Computed values

With hybrid DFT (HSE06), we obtain for Cs2ZnSi [Cmcm] a calculated min. direct gap of 0.968 eV and a hole conductivity effective mass (directional harmonic mean) of 0.686 m_0.

With TPSSh, we obtain for K$_3$O$_4$Sb [P-43n, no. 218] ((001) biaxial strain, ε = -4.5%) a calculated min. direct gap of 4.185 eV.

Calculations on HfO$_8$Ti$_2$Zr [Pm, no. 6] with hybrid DFT (HSE06) yield a calculated min. direct gap of 5.016 eV.

With evGW0@r2SCAN, we obtain for Hg$_2$MgS$_6$Zn$_3$ [Pmm2, no. 25] (at 2 GPa) a calculated min. direct gap of 2.262 eV.

Calculations on In$_2$Mo$_2$O$_8$Pb [R-3m, no. 166] with HSE03 yield a calculated min. direct gap of 2.717 eV.

With DFT (LDA), we obtain for pyrite platinum pernitride (-1.5% (111) biaxial strain, out-of-plane dimension fixed) a calculated min. direct gap of 2.030 eV.

With DFT (LDA), we obtain for MgScAlTe4 [I-4] (+1% uniaxial strain along [110], other dimensions held) a calculated min. direct gap of 1.534 eV.

With DFT (r2SCAN), we obtain for CaLaOP [R-3m, no. 166] a calculated min. direct gap of 2.598 eV.